Within HSE06 (partly with r²SCAN force constants) + T-matrix and Boltzmann transport, H substituting for C (H_C) in 3C-carborundum [F-43m] (1×10²⁰ cm⁻³ of defects in the +3 charge state, neglecting phonon-carrier scattering) (remark: the same calculation in r2SCAN missed its lab check on dopants that give free carriers; the defect's scattering is probably a little low; from a small supercell, whose images affect the defect strongly; rough, as an atom is too loosely held to be harmonic) is found to have a lattice thermal conductivity at 300 K with a boundary scattering length of 20 nm of 29.3 W/m-K, a lattice thermal conductivity at 300 K with a boundary scattering length of 100 nm of 59.7 W/m-K and a lattice thermal conductivity at 300 K with a boundary scattering length of 1000 nm of 90.3 W/m-K.